First-principles data

Q: What does r²SCAN give for a La_Si center in sinoite (Si2ON2) (remark: the spin is unsure)?
A: The unpaired electrons (charge 0) is 1, the unpaired electrons (charge -1) is 0.0, the unpaired electrons (charge -2) is 1, the unpaired electrons (charge -3) is 0.0, the local moment on the La atom (charge 0, in its PAW sphere) is 0.00 μB and the local moment on the La atom (charge -2, in its PAW sphere) is 0.17 μB.

Task: estimate the ωB97M-V//ωB97X-D3(BJ) result for the gas-phase dissociation YCl3(NH3) → YCl2(NH3) + Cl (remark: not checked against measurements).
Answer: bond dissociation energy at 0 K 5.74 eV

Q: What does ωB97M-V/SMD//B3LYP-D4 give for the transition state in the aqueous oxidation of the Si-H bond of Si(SiH3)3-H (a cluster model of silicon) by HOCl (3 further explicit waters, etchant at 1 mol/L, one-step oxidation; at this point: Si-O forms, H-O forms, Si-H breaks, O-Cl breaks and 2 H transfers)?
A: The Si-H Wiberg bond order (bond to the leaving group) is 0.59, the intrinsic atomic orbital charge on the central Si is 0.02 e, the intrinsic atomic orbital charge on the leaving H is 0.04 e and the Si-O Wiberg bond order (forming bond) is 0.11.

Task: estimate the rev-vdW-DF2 result for *CH3CHC → *CH2CHC + *H over Rh(211).
Answer: C-H distance in the transition state (breaking bond) 1.43 Å, magnitude of the transition state's imaginary frequency (rigid slab) 730 cm-1, net Bader charge on the adsorbate in the transition state -0.34 e and zero-point correction to the forward barrier -0.12 eV

Q: What does rev-vdW-DF2 give for the sublimation Zr2(thd)2(OiPr)6(s) → Zr2(thd)2(OiPr)6(g) (molecular crystal, space group P-1, 1 formula unit per primitive cell, an ordered model of a disordered crystal) (remark: this method missed its lab check on differences between like compounds)?
A: The change in zero-point energy on sublimation is -2.0 kJ/mol.

Q: What does DD-RSH-CAM + a hydrogenic model with r2SCAN's band mass give for an Al_Sn center in α-SnO (remark: an unsure finite-size correction; the host's gap may be too wide; this method missed its lab check)?
A: The transition level above valence band (+1/0) is 0.49 eV and the transition level below conduction band (+1/0) is 0.01 eV.

Task: estimate the transition-state theory on r2SCAN+rVV10 result for the reaction [C5H6O2]H* + Ta(NMe2)5 → [C5H6O2]Ta(NMe2)4* + HNMe2 (Ta(NMe2)5 = pentakis(dimethylamido)tantalum) at a full inhibitor layer of acetylacetone (enol) (bound by Hacac → C5H7O2* + ½ H2; 2.5 per nm²) on clean Ru(0001) (1.57 nm² supercell, gas pressure 10 Pa) (remark: not checked against measurements; with estimated vibrations).
Answer: Arrhenius activation energy of desorption of the gaseous product (250 °C) 0.78 eV, log10 of the prefactor of desorption of the gaseous product in s⁻¹ (250 °C) 17.1 and log10 of the rate constant of desorption of the gaseous product in s⁻¹ (250 °C) 9.6

Task: estimate the HSE06 on r2SCAN geometries result for a Ga atom (neighbours O at 1.87, 1.88, 2.09 and 2.10 Å; H at 1.62 Å; nearest metal Ga at 3.03 Å; 1.62 Å from the defect) at an O vacancy holding two H (charge 0; as two H on metals; the missing O was bonded to 3 Ga; nearest metals Ga at 1.8 Å, Ga at 1.8 Å, Ga at 2.5 Å, Ga at 3.1 Å and Ga at 3.5 Å) in Ga2O3 (amorphous) (remark: such values missed their lab check; a learned potential made the glass; the sign means little, as η is near 1).
Answer: quadrupole coupling C_Q of ⁷¹Ga 16.3 MHz and field-gradient asymmetry η 0.93